formula & symmetry & case & method & remark & result \\
\hline
reaction NiCp(NO)* + H* → Ni(NO)* + CpH* on Al/Ni-terminated NiAl(110) precovered with 10.7 H per nm² & - & lateral cell area: 0.94 nm² & harmonic transition-state theory on r2SCAN+rVV10//rev-vdW-DF2 & the same calculation in rev-vdW-DF2 missed its lab check on clean surfaces' barriers; the layer rearranges into a higher form than its reference, and a lower one may exist; the path's real top is probably higher; the barrier may be too low, as DFT didn't follow the whole path; a lower path may have been missed; only an estimate, as no saddle converged; may be too fast, as any rise to the separated fragments isn't counted & log10 of the forward rate constant in s⁻¹ (200 °C, per site at unit coverages) -11.5; log10 of the forward rate constant in s⁻¹ (300 °C, per site at unit coverages) -6.8; log10 of the forward rate constant in s⁻¹ (400 °C, per site at unit coverages) -3.5 \\
short-circuited Mo(110)/Pca2_1-HfO2(001)/Mo(110) heterostructure & - & 8 cation planes thick, bcc Mo strained to fit the film, abrupt single-domain model, polarization counted from cubic fluorite, with 1/2 O added and 1/2 H added for each outermost cation at its top interface, polarized away from the top interface & LDA on r2SCAN+rVV10 geometries & not checked against measurements; includes any change in the interface's reconstruction & energy change from the stoichiometric interface (relative to O2 and H2 at 0 K, uncorrected) -5.03 eV per OH added \\
perovskite-type CaTiO3 in which sodium replaces 4 of the calcium atoms and tantalum replaces 4 of the titanium atoms in 8 formula units & - & single SQS, zero stress, space group P1, pseudocubic axes with a ≤ b ≤ c & r2SCAN+rVV10 & not checked against measurements; the perovskite cell's tilts and polarity may come from its cation order & mean bond angle at the anions that join octahedra 154.6 degrees; largest deviation of a cell angle from 90° 1.0 degrees \\
zinc-blende AlAs & F-43m & C on As's site next to a vacancy of As, charge 0, atom: As with 4 Al at 2.46 to 2.49 Å, 3.9 Å from the defect & r2SCAN ΔSCF & such values missed their lab check; one k-point can split like atoms by about 0.3 eV & core-level As 3d binding-energy shift (relative to the perfect crystal) 0.13 eV; initial-state part of the As 3d shift (relative to the perfect crystal) 0.17 eV; final-state (screening) part of the As 3d shift (relative to the perfect crystal) -0.04 eV \\
wurtzite AlN & P63mc & Ca on Al's site, charge +1, spin 1, about Cs symmetry, nucleus: Al with 4 N at 1.85 to 1.91 Å, 1.91 Å from the atom with the most spin, mean of 2 alike & HSE06 & the isotropic part lacks core polarization & isotropic ²⁷Al hyperfine coupling a -14.0 MHz; axial ²⁷Al hyperfine coupling b (A∥ = a + 2b) 0.41 MHz \\
hydroxylated α-cristobalite SiO2(101) (single silanols, 4.9 OH/nm²) & - & C atom (in C5H5MgO3; bonded to H and 2 C; C-C 1.34 to 1.49 Å) of the adsorbed product of the step O-Mg(C5H5)* + O3 → O-Mg(C5H5O3)* (earlier: MgCp2 binds at O-H and loses Cp as CpH), adsorption density 0.61 nm⁻² & HSE06 ΔSCF on r2SCAN+rVV10 geometries & its lab check passed, but had no case like this; the product may have lower forms & core-level C 1s binding energy (from the vacuum level of the adsorbate-free surface, calibrated to one measured line) 288.65 eV \\
amorphous HfO2 with 6.7 F atoms/nm² & - & surface Hf atom (bonded to 2 O and 5 F; 1.9 Å below the adsorbate-free surface's top heavy atom) beside intact adsorbed HfCl4, adsorption density 0.84 nm⁻² & r2SCAN ΔSCF on r2SCAN+rVV10 geometries & its lab check passed, but had no case like this; one small patch, and a learned potential made the glass; the surface is metastable, as it has a lower form; a bond of the surface opens; less sure for a transition metal in a compound & core-level Hf 4f7/2 binding-energy shift (relative to the substrate's own line) 1.63 eV; initial-state part of the Hf 4f7/2 shift (relative to the substrate's own line) 1.18 eV; final-state (screening) part of the Hf 4f7/2 shift (relative to the substrate's own line) 0.45 eV \\
1L-Ga2O3 (α-In2Se3 type) & - & homogeneous switching at fixed cell, TS geometry & r2SCAN+rVV10 & not checked against measurements & shortest Ga-O distance (Ga with 6 neighbors) 1.87 Å; longest Ga-O distance (Ga with 6 neighbors) 2.70 Å \\
interstitial O in amorphous In-Ga oxide (In:Ga = 1:1) & - & charge -1, with O bonded to Ga at 2.00 Å, In at 2.19 Å, In at 2.19 Å & r2SCAN & a learned potential made the glass & Bader charge of that O -0.95 e \\
a-InGaZnO4 (cooling rate 3 K/ps) & - & O atom (bonded to 1 Ga and 3 Zn; 2.70 Å from the defect) at an O vacancy holding one H (charge -1; as H on metal; the missing O was bonded to 2 In and 2 Zn; nearest metals In at 1.7 Å, Zn at 1.9 Å, In at 2.1 Å, Zn at 2.4 Å and Ga at 3.4 Å) & HSE06 on r2SCAN geometries & such values missed their lab check; a learned potential made the glass; it may ionize in a larger cell; metals trap two of the electrons, and in HSE06 such forms are almost never as stable as charge +1 & quadrupole coupling C_Q of ¹⁷O -2.91 MHz \\
clean Cu(100) & - & ordered monolayer of the sulfonic acid C6H6O3S (R-SO3H → RSO3* + ½ H2, R = phenyl), surface density 4.51 molecules per nm², 2 in each cell & optB88-vdW on rev-vdW-DF2 geometries & not checked against measurements & reaction energy per molecule (from the uncoated surface and the gas, negative if favourable) -1.91 eV \\
thermal ALD MoSi2 (substrate: hexagonal MoSi2(10-11), termination: Si, pulse order: MoBr4, SiH4) & - & doses: 10 Pa for 2 s then 100 Pa for 10 s, with 5 s purges & a mean-field microkinetic model on r2SCAN+rVV10//rev-vdW-DF2 (worse than guessing on published processes) & this model missed its lab check; growth from the precursor alone may be false; some by-products' volatility is assumed; saturation is unsure, as dense layers rebuild the surface; self-limited growth; the amount may depend on the film's assumed reach; the outcome rests on a by-product's vapour pressure, which is very unsure & net Mo growth per cycle (400 °C) 7.0 atoms/nm²; net Si growth per cycle (400 °C) 14 atoms/nm² \\
Si0.5Ge0.5(100)-(2×1), with one H on each dimer atom, then modified (H replaced by Cl: 6.5 per nm²) & - & recoil ejection of SiCl from the surface, kick along the outward normal to the group SiCl as a whole, which has 3 Si-Ge bonds to the surface and whose Si lies 2.03 Å below the highest atom, 1.22 nm² cell at 0 K, one trajectory after a recoil of 7.543 eV & r2SCAN molecular dynamics & - & rise of the SiCl (at 129.03 fs) 3.53 Å; rise of the SiCl (at 159.54 fs) 4.02 Å; rise of the SiCl (at 194.42 fs) 4.52 Å \\
Fe5 on S-deficient monolayer MoS2 (freestanding, one S vacancy per 16 top S sites) & - & most favorable stacked or standing-up configuration & r2SCAN+rVV10 & - & shortest Fe-Fe distance within the cluster 2.30 Å; shortest distance to a surface S atom 2.24 Å; net Bader charge on the cluster 1.56 e; net Hirshfeld spin moment on the cluster 14.3 μB; adhesion energy against the free cluster frozen in this shape (positive if bound) 6.48 eV \\
clean (110) surface of InAs & - & reaction Si2H6(g) → SiH3* + SiH3* (dissociative adsorption; SiH3 goes to the In atom and SiH3 to the As atom) at two bonded surface atoms (bare In and bare As), lateral cell area of 1.57 nm² & transition-state theory on rev-vdW-DF2//r2SCAN+rVV10 & r2SCAN+rVV10 missed its lab check on barriers & log10 of the rate of crossing the barrier in s⁻¹ (from the gas at 1 Torr, per free site, 400 °C) -5.4; log10 of the rate of crossing the barrier in s⁻¹ (from the gas at 1 Torr, per free site, 550 °C) -4.0; log10 of the rate of crossing the barrier in s⁻¹ (from the gas at 1 Torr, per free site, 700 °C) -3.0; log10 of the rate constant of crossing the barrier in s⁻¹ (from the adsorbed state, 400 °C) 1.9; log10 of the rate constant of crossing the barrier in s⁻¹ (from the adsorbed state, 550 °C) 3.8; log10 of the rate constant of crossing the barrier in s⁻¹ (from the adsorbed state, 700 °C) 5.1 \\
a-InGaO (In:Ga = 3:1) & - & O atom (bonded to 4 In; 3.15 Å from the defect) at an O vacancy holding two H (charge +2; as one H on metal and a hydroxyl; the missing O was bonded to 3 In and 1 Ga; nearest metals In at 2.1 Å, Ga at 2.2 Å, In at 2.2 Å, In at 2.5 Å and In at 3.4 Å) & HSE06 on r2SCAN geometries & such values missed their lab check; a learned potential made the glass; the sign means little, as η is near 1 & quadrupole coupling C_Q of ¹⁷O 2.74 MHz \\